Within DFT (r2SCAN), MnVCaP<sub>2</sub> (#119) is found to have an electric field gradient V<sub>zz</sub> at Ca of -1.05 ×10²¹ V/m², an asymmetry parameter η of the Ca EFG tensor of 0.00, a magnitude of C<sub>Q</sub>(Ca) of 1.04 MHz, a highest Ca NQR frequency of 0.222 MHz, an electric field gradient V<sub>zz</sub> at V of 1.63 ×10²¹ V/m² and an asymmetry parameter η of the V EFG tensor of 0.00.
Within r2SCAN+rVV10, FeK<sub>2</sub>GeTe<sub>4</sub> (#121) is found to have an average Bader charge of K of 0.79 e, an average Bader charge of Fe of 0.77 e, an average Bader charge of Ge of 0.44 e and an average Bader charge of Te of -0.70 e.